PBEsol on HSE06 geometries gives Pb$_{Si}$ in quartz (silica) (P3$_2$21, trigonal) (charge +1, spin 1/2, about C1 symmetry, nucleus: Si with 4 O at 1.60 to 1.64 Å, 3.35 Å from the atom with the most spin) (remark: HSE06, which gave the structure, may spread the hole too far; the isotropic part lacks core polarization) an isotropic ²⁹Si hyperfine coupling a of 2.88 MHz and an axial ²⁹Si hyperfine coupling b (A∥ = a + 2b) of -0.26 MHz.
r²SCAN on HSE06 geometries gives Al$_{Si}$ in 4H-silicon carbide (4H polytype, charge 0, spin 1/2, on the hexagonal site of Si, about C1 symmetry, nucleus: Si with 4 C at 1.85 to 1.90 Å, 1.85 Å from the atom with the most spin, mean of 2 alike) (remark: the cell is far too small for this state; sensitive to the k-mesh; the isotropic part lacks core polarization) an isotropic ²⁹Si hyperfine coupling a of 8.79 MHz and an axial ²⁹Si hyperfine coupling b (A∥ = a + 2b) of -0.29 MHz.
r²SCAN on HSE06 geometries gives interstitial vanadium (V, which isn't a vacancy) in diamond cubic Si (Fd-3m) (charge 0, spin 5/2, about Td symmetry, nucleus: Si with 4 Si at 2.35 to 2.36 Å, 8.18 Å from the atom with the most spin, mean of 12 alike) (remark: the ground state is unsure; the isotropic part lacks core polarization) an isotropic ²⁹Si hyperfine coupling a of -1.35 MHz and an axial ²⁹Si hyperfine coupling b (A∥ = a + 2b) of -0.10 MHz.
DD-PBE0 on HSE06 geometries gives a H$_{i}$-O$_{i}$ pair in beta-silicon nitride (charge 0, spin 1/2, about C1 symmetry, nucleus: Si with 4 N at 1.72 to 1.74 Å, 3.04 Å from the atom with the most spin) (remark: this charge is never the stable one; the isotropic part lacks core polarization) an isotropic ²⁹Si hyperfine coupling a of 2.20 MHz and an axial ²⁹Si hyperfine coupling b (A∥ = a + 2b) of -0.41 MHz.